formula & case & functional & remark & result \\
\hline
In in place of Al at the 180° domain wall on (10-10) in wurtzite AlN & the zigzag inversion boundary IDB*, charge 0, one defect per 93 Å² of wall, wall moving held flat & PBEsol on r2SCAN+rVV10 geometries & not checked against measurements & barrier for the wall to step through the defect (easier direction) 3.070 eV; barrier for the wall to step through the defect (harder direction) 3.149 eV; highest overall climb for the wall to pass the defect (easier direction) 3.220 eV; highest overall climb for the wall to pass the defect (harder direction) 3.222 eV; barrier for the same area of wall without the defect 2.868 eV \\
H on the O sublattice at the 180° domain boundary on (010) in polar orthorhombic HfO₂ (Pca2_1, No. 29) & no sign change of the tetragonal X_2⁻ mode, polar layers in register, net charge +1, defect at fractional position (0.25, 0.25, 0.25) of the nonpolar parent, O site with CN = 4, wall area 53 Å² per defect, wall migration by the shift-inside path (O stays in its cation tetrahedron) & PBEsol on r2SCAN+rVV10 geometries & not checked against measurements; uncorrected for its images' field, which can attract the wall & barrier for the wall to step through the defect (easier direction) 0.074 eV; barrier for the wall to step through the defect (harder direction) 0.419 eV; highest overall climb for the wall to pass the defect (easier direction) 0.660 eV; highest overall climb for the wall to pass the defect (harder direction) 0.661 eV \\
V_N at a (11-20) 180° domain wall in wurtzite AlN & armchair domain wall, defect charge +1, wall area per defect 107 Å², moving as a flat plane & r2SCAN+rVV10 & not checked against measurements; uncorrected for its images' field, which can attract the wall & barrier for the wall to step through the defect (easier direction) 1.827 eV; barrier for the wall to step through the defect (harder direction) 1.827 eV; highest overall climb for the wall to pass the defect (easier direction) 2.282 eV; highest overall climb for the wall to pass the defect (harder direction) 2.304 eV \\
wurtzite GaN with Mg replacing Ga at the 180° domain wall on (10-10) & IDB* zigzag wall, q = -1, 99 Å² of wall per defect, wall kept planar as it moves & LDA on r2SCAN+rVV10 geometries & not checked against measurements; uncorrected for its images' field, which can attract the wall & barrier for the wall to step through the defect (easier direction) 3.374 eV; barrier for the wall to step through the defect (harder direction) 3.576 eV; highest overall climb for the wall to pass the defect (easier direction) 3.576 eV; highest overall climb for the wall to pass the defect (harder direction) 3.577 eV \\
Y on the Zr sublattice at the 180° domain boundary on (100) in polar orthorhombic ZrO₂ (Pca2_1, No. 29) & with the tetragonal pattern reversed and the polar layers in register, charge -1, defect at (0, 0, 0) of the non-polar parent's cell, one defect per 51 Å² of wall, wall moving with oxygen crossing the cation plane & HSE06 on r2SCAN+rVV10 geometries & not checked against measurements; uncorrected for its images' field, which can attract the wall & barrier for the wall to step through the defect (easier direction) 0.039 eV; barrier for the wall to step through the defect (harder direction) 0.186 eV; highest overall climb for the wall to pass the defect (easier direction) 0.204 eV; highest overall climb for the wall to pass the defect (harder direction) 0.216 eV \\
wurtzite AlN with B replacing Al at the 180° domain wall on (21-30) & IDB* inversion boundary, one kink per 2½ unit cells, kink-migration step, biaxial strain of +4% ⊥ P, defect charge q = 0, one defect per 83 Å² of boundary & r2SCAN+rVV10 & not checked against measurements & barrier for the wall to step through the defect (easier direction) 0.656 eV; barrier for the wall to step through the defect (harder direction) 0.686 eV; highest overall climb for the wall to pass the defect (easier direction) 0.873 eV; highest overall climb for the wall to pass the defect (harder direction) 0.873 eV; barrier for the same area of wall without the defect 0.665 eV \\
wurtzite GaN with Ti replacing Ga at the 180° domain wall on (10-10) & IDB* zigzag wall, q = +1, 99 Å² of wall per defect, wall kept planar as it moves & PBEsol on r2SCAN+rVV10 geometries & not checked against measurements; uncorrected for its images' field, which can attract the wall & barrier for the wall to step through the defect (easier direction) 2.914 eV; barrier for the wall to step through the defect (harder direction) 2.952 eV; highest overall climb for the wall to pass the defect (easier direction) 3.445 eV; highest overall climb for the wall to pass the defect (harder direction) 3.454 eV \\
N in place of O at the 180° domain wall on (100) in polar orthorhombic (Pca21) ZrO2 & with the tetragonal pattern reversed and the polar layers in register, charge -1, defect at (0.25, 0.25, 0.25) of the non-polar parent's cell, 4-fold O site, one defect per 51 Å² of wall, wall moving with oxygen crossing the cation plane & LDA on r2SCAN+rVV10 geometries & not checked against measurements; uncorrected for its images' field, which can attract the wall & barrier for the wall to step through the defect (easier direction) 0.057 eV; barrier for the wall to step through the defect (harder direction) 0.200 eV; highest overall climb for the wall to pass the defect (easier direction) 0.252 eV; highest overall climb for the wall to pass the defect (harder direction) 0.254 eV \\
substitutional Y on the Hf site with a paired O vacancy at the 180° domain boundary on the (010) plane in polar Pca2₁ HfO₂ & X_2^- mode changes sign across the DW, polar layers unshifted (locally Pbca), q = +1, pair at (0, 0, 0) and (0.25, -0.25, -0.25) in the nonpolar reference cell, O_3c site, 1 pair/53 Å² of DW, DW motion by O shifts across the cation plane & LDA on r2SCAN+rVV10 geometries & not checked against measurements; the defect partly reverses its neighbours; the defect changes its form as the wall passes; a layer can be half reversed, so the wall's places are only nominal; a lower path may be missing; uncorrected for its images' field, which can attract the wall & barrier for the wall to step through the defect (easier direction) 0.982 eV; barrier for the wall to step through the defect (harder direction) 1.284 eV; highest overall climb for the wall to pass the defect (easier direction) 1.319 eV; highest overall climb for the wall to pass the defect (harder direction) 1.435 eV \\
proton attached to N at the 180° (11-20) domain boundary in wurtzite-type AlN & armchair domain wall, defect charge +1, wall area per defect 107 Å², moving as a flat plane & r2SCAN+rVV10 & not checked against measurements; the defect partly reverses its neighbours; uncorrected for its images' field, which can attract the wall & barrier for the wall to step through the defect (easier direction) 2.313 eV; barrier for the wall to step through the defect (harder direction) 2.313 eV; highest overall climb for the wall to pass the defect (easier direction) 2.523 eV; highest overall climb for the wall to pass the defect (harder direction) 2.524 eV \\
wurtzite AlN with Si replacing Al at the 180° domain wall on (10-10) & zigzag polarity inversion boundary (IDB*), -2% biaxial strain normal to [0001], defect charge +1 e, one defect for every 92 Å² of boundary, boundary forced to advance as a plane & r2SCAN on r2SCAN+rVV10 geometries & not checked against measurements; uncorrected for its images' field, which can attract the wall & barrier for the wall to step through the defect (easier direction) 4.261 eV; barrier for the wall to step through the defect (harder direction) 4.383 eV; highest overall climb for the wall to pass the defect (easier direction) 4.272 eV; highest overall climb for the wall to pass the defect (harder direction) 4.383 eV \\
proton bound to O at the 180° domain wall on (100) in tetragonal PbTiO3 & a, b lattice-matched to SrTiO₃, defect charge +1 e, position (0.5, 0.5, 0) in fractions of the non-polar parent unit cell, 1 defect/65 Å² of domain wall, wall constrained to stay flat while moving & HSE06 on r2SCAN+rVV10 geometries & not checked against measurements; the path didn't fully converge; the true top may be higher; uncorrected for its images' field, which can attract the wall; may not be converged with the cell's length & barrier for the wall to step through the defect (easier direction) 0.213 eV; barrier for the wall to step through the defect (harder direction) 0.215 eV; highest overall climb for the wall to pass the defect (easier direction) 0.593 eV; highest overall climb for the wall to pass the defect (harder direction) 0.595 eV \\